## bare W(110) versus amorphous SiO2 with 4.1 OH per nm², initial uptake of tetrakis(dimethylamido)zirconium after the inhibitor acetic acid (100 Pa; a layer with a one-molecule gap in each cell wherever it stays), precursor at 10 Pa
transition-state theory on optB88-vdW//r2SCAN+rVV10 (no better than guessing on published processes) results
remark: r2SCAN+rVV10 missed its lab check on sticking probabilities; first steps on ideal surfaces, not a film's selectivity; one patch of a glass that a learned potential made; the slab has a lower form; this approach missed its lab check on selectivity; uptake on SiO2 is rough; uptake on W(110) is rough
base-10 logarithm of the uptake rate on W(110) relative to SiO2 at 150 °C: -26.1